Calculated properties

| crystal | symmetry | system | method | remark | result |
|---|---|---|---|---|---|
| TlPbBr3 | Pm-3m | - | DFT-PBEsol | doubtful | mean electronic relative permittivity 4.810; long-wavelength refractive index (mean over directions) 2.193 |
| ordered ZnS0.5Se0.5 | P-4m2, no. 115 | (100) in-plane biaxial strain of +3% | DFT-PBEsol | doubtful | mean electronic relative permittivity 6.851 |
| CaMgAsI | Pmm2, no. 25 | +3% biaxial strain parallel to (001), zero out-of-plane strain | DFT-PBEsol | doubtful | mean electronic relative permittivity 5.434; long-wavelength refractive index (mean over directions) 2.331 |
| ordered AlAs0.75Sb0.25 | Amm2, no. 38 | - | DFT-PBEsol | doubtful | mean electronic relative permittivity 10.49; long-wavelength refractive index (mean over directions) 3.239 |